Within optPBE-vdW, a (11-20)-oriented Zr2PtPdGa2 surface (#187) (d_slab = 6.7 Å) is found to have a density of states within about 0.2 eV of the Fermi energy of 0.873 states/eV per atom.

Neutral interstitial Zn in Cd3ZnSe4 (#215) (simulation box of 32 atoms) was studied in GW (G₀W₀@r2SCAN), where its calculated widest band gap in the vicinity of the Fermi level equals 1.304 eV and its calculated electronic gap between occupied and empty levels equals 1.304 eV.

Within MACE-MPA-0 (machine-learned potential), Li replacing Na in sodium yttrium pyrophosphate (#4) (1-in-4 replacement) is found to have a substitutional energy of 0.02 eV.

CsPbTlBr6 (#149) was studied in DFT (PBEsol) (remark: doubtful), where its direction-averaged hole mass m_h (harmonic mean) equals 6.126 m0.

Within DFT-LDA, a (10-10)-oriented Sc3ZnGa3Ge2 surface (#189) (d_slab = 5.9 Å) is found to have a density of states within about 0.2 eV of the Fermi energy of 0.409 states/eV per atom.

Within r2SCAN meta-GGA, a (1 0 1)-oriented Sr3Ti2O6 surface (#139) (d_slab = 7.6 Å) is found to have a density of states within about 0.2 eV of the Fermi energy of 0.577 states/eV per atom.

a (11-20)-oriented manganese selenide surface (#194) (d_slab = 5.6 Å) was studied in PET-OMat-S (machine-learned potential) (remark: not the ground state), where its specific surface energy equals 0.54 J m-2.

Within DD-RSH-CAM, neutral Si on the C site (next to 4 Si) in TiSi4C5 (#82) (simulation box of 40 atoms) is found to have a calculated widest band gap in the vicinity of the Fermi level of 1.881 eV and a calculated electronic gap between occupied and empty levels of 1.881 eV.